Simulation summary

| Formula | Symmetry | Case | Theory | Remark | Result |
|---|---|---|---|---|---|
| h-BN | P63/mmc | N on B's site, at the measured lattice, charge +2, atom: B with 3 N at 1.41 to 1.52 Å, 2.5 Å from the defect | r2SCAN meta-GGA | - | ground-state Bader charge of B 2.22 e; change in B Bader charge relative to the perfect crystal 0.00 e |
| bare Ru(0001) | - | N atom (bonded to H and 2 C, and to Ru of the surface) of intact adsorbed HNEt2, coverage 0.99 per nm² | RPBE ΔSCF on r2SCAN+rVV10 geometries | its lab check passed, but had no case like this | N 1s core-level binding energy (CLBE, Fermi-level reference, aligned to one measured peak) 399.64 eV |
| HfO2 | Pca21 | polar orthorhombic structure, axes b < c < a, in tension along [100], other stresses relaxed | r2SCAN meta-GGA | - | true tensile stress at 1% strain 3.27 GPa; true tensile stress at 2.5% strain 7.60 GPa; true tensile stress at 3.8% strain 10.2 GPa; true tensile stress at 4.4% strain 11.0 GPa; true tensile stress at 5% strain 10.9 GPa |
| isolated W adatom on Cu(111) with 0.25 ML of W substituted into the surface layer | - | - | r2SCAN+rVV10 | this method missed its lab check on metal adatoms; the adatom is metastable, as it's lower once it enters or rearranges the surface; the adatom is partly embedded, or the surface buckles under it; the added element's arrangement is assumed | adsorption energy referenced to the isolated gas-phase atom (negative if bound) -5.350 eV |
| amorphous GaZnO_x (Ga/Zn = 5/1) | - | 10 non-hydroxyl O atoms (those within 4 Å of the defect) at interstitial H (charge -1; as a hydroxyl; nearest metals Ga at 2.4 Å, Ga at 2.5 Å, Zn at 2.8 Å, Ga at 2.9 Å and Ga at 3.0 Å) | r2SCAN meta-GGA | not checked against measurements; a learned potential made the glass; metals trap two of the electrons; includes a lasting rearrangement of the glass; without the cell's charged background, about 0.2 eV higher per unit of positive charge | mean initial-state chemical shift in O 1s binding energy with respect to the same sites in the defect-free host -0.15 eV |
| rearranged configuration of a-SiO2 with surface OH after HF adsorption at 5.5 molecules/nm² | - | removal of one surface atom as SiF4(g), 1.45 nm² supercell | RPBE//r2SCAN+rVV10 | not checked against measurements; a rebuilt layer, which a real surface needn't reach; an upper bound; one patch of a glass that a learned potential made | removal energy at the easiest site found, with any ligands taken from the surface 1.30 eV |
| clean AlN(10-10) | - | Si atom (bonded to 2 H and 2 I, and to N of the surface) of intact adsorbed SiH2I2, surface coverage 1.08 nm⁻² | r2SCAN on r2SCAN+rVV10 geometries | at best metastable, as a reacted form is lower | Bader charge on Si in the ground state 2.47 e; final-state partial charge on Si from Bader analysis, including the charge of the core hole 1.52 e; increase in the adsorbate's Bader electron population with the core hole (an overestimate of the charge transfer) 0.45 |
| Ti3SiC2 (titanium silicocarbide) | P6_3/mmc | hydrogen in an interstitial position, lowest-energy site, H coordinated by 2 Ti and 3 Si | r2SCAN meta-GGA | - | minimum H-Ti distance 1.98 Å; minimum H-Si distance 2.04 Å; distance from H to the nearest ideal Si lattice site 1.77 Å |
| clean InAs(111)B-2×2 | - | reaction Zn(CH3)2(g) → ZnCH3* + CH3* (dissociative adsorption) at two atoms of one trimer (bare As and bare As), 1.92 nm² cell | HSE06-D3(BJ)//r2SCAN+rVV10 | not checked against measurements; other bonds change too | E_rxn (product vs. separated reactants) -0.43 eV |
| amorphous SrTiO3 | - | reaction Sr-O + NH3 → Sr-NH2 + H-O of one molecule with one Sr-O bond, at one 2.79 Å bond picked as typical, with the attacked Sr bonded to 8 O, and the leaving O to 3 Ti and 2 Sr at angles of 75°, 83°, 88° and 161° to the bond, at the transition state | r2SCAN+rVV10 | a learned potential made the glass; other bonds change too; the attacked bond doesn't fully break | partial-Hessian imaginary frequency (remaining host atoms fixed) 687 cm-1; Sr–O distance (attacked atom to leaving atom) 2.81 Å; distance between the attacked Sr and the N of the molecule 3.00 Å; distance between the N of the molecule and the transferred H 1.31 Å; leaving O–transferred H separation 1.17 Å |
| clean GaN(10-10) | - | C atom (bonded to 3 H and Pt; C-Pt 2.07 Å) of intact adsorbed Pt(MeCp)Me3, surface coverage 1.01 nm⁻² | PBEsol ΔSCF on r2SCAN+rVV10 geometries | its lab check passed, but had no case like this; partly dissociated, with a bond stretched by over 18%; at best metastable, as a reacted form is lower | C 1s binding energy (referenced to the vacuum level of the adsorbate-free surface, calibrated to one measured line) 289.35 eV |
| isolated Al adatom on Ir(111) under 1.5% biaxial compressive strain | - | - | transition-state theory on r2SCAN+rVV10 | not checked against measurements | adatom hop rate per path along the easy diffusion direction at 25 °C 9.2e+08 s⁻¹; adatom hop rate per path along the easy diffusion direction at 100 °C 5e+09 s⁻¹; adatom hop rate per path along the easy diffusion direction at 250 °C 3.5e+10 s⁻¹; adatom hop rate per path along the easy diffusion direction at 400 °C 1e+11 s⁻¹ |
| product complex of the gas-phase ligand exchange WH2Cp2 + TiCl4 → WHCp2Cl + TiHCl3 | - | total electron spin 0 | PW6B95-D3(BJ)//ωB97X-D3(BJ) | not checked against measurements | 298 K enthalpy referenced to the isolated reactants 10.9 kJ/mol |
| MgZnO2 (Pmc21) with In on 6.25% of the Mg sites (1.3×10²¹ cm⁻³) | - | ordered alloy, periodic array of neutral dopants, at the undoped r2SCAN lattice, no spin-orbit coupling | TASK on r2SCAN geometries | not checked against measurements | host-core-aligned shift of the valence band maximum (VBM) with doping -0.029 eV; spectral weight retained by the valence band edge 98 %; In-projected weight of the valence-band edge 0.2 %; CBM shift upon doping, with host-core alignment -0.430 eV; spectral weight retained by the conduction band edge 90 %; projection of the CBM state onto In 13 % |
| HfN (hafnium mononitride) | Fm-3m | free-standing 1.75 nm thick (110) film, number of atomic layers N = 11 | PBEsol on rescaled r2SCAN geometries | this method missed its lab check on elements' work functions | electron work function 3.79 eV |
| ordered Hf0.5Zr0.5O2 | Pc | pair made of strontium on the hafnium site and magnesium on the hafnium site, polar orthorhombic phase, Hf and Zr in alternate (001) planes, charge -1, spin 1/2, about C1 symmetry, nucleus: Zr with 7 O at 2.04 to 2.50 Å, 3.46 Å from the atom with the most spin | PBEsol on HSE06 geometries | this charge is never the stable one | e²qQ/h (⁹¹Zr) -62.8 MHz; ∫(ρ↑ − ρ↓) dV over the atom's Voronoi cell -0.002 electrons |